Simulation summary

Bi4AgF13 in I-4, No. 82, CB electrons
functional: HSE06 + spin-orbit coupling
remark: The electrons are so heavy that they may hop rather than move in bands, which the calculation assumes
maximum PF/τ at 300 K: 11 ×10¹⁰ W/(m K² s)
maximum PF/τ at 600 K: 14 ×10¹⁰ W/(m K² s)
maximum PF/τ at 900 K: 16 ×10¹⁰ W/(m K² s)

Bi2Se2S in R-3m, No. 166, holes
functional: r2SCAN + spin-orbit coupling
remark: The undoped crystal's own electrons and holes change the coefficient by 10 μV/K or more up to 10¹⁸ per cm³ at 300 K, up to 10¹⁹ at 600 K and up to 10²⁰ at 900 K, and the second set's often at heavier doping and lower temperature too. Those values, of which some even have their sign reversed, hang on the gap, and on giving electrons and holes the same relaxation time. r2SCAN usually makes a gap too narrow. HSE06 gives these bands a gap of 0.13 eV
(S²σ/τ)_max at T = 300 K subject to abs(S) ≥ 100 μV/K: 16 ×10¹⁰ W/(m K² s)